DFT results

[r²SCAN+rVV10] SnCs5P3 in P2_1/c: net magnetic moment μ = 0.00 Bohr magnetons per atom
[HSE] pyrite-type SnO2 in Pa-3: net magnetic moment μ = 0.00 Bohr magnetons per atom
[r²SCAN] Ti4Os3 in I4/mmm: net magnetic moment μ = 0.00 Bohr magnetons per atom
[r²SCAN+rVV10] Ag8SF6 in R-3: net magnetic moment μ = 0.00 Bohr magnetons per atom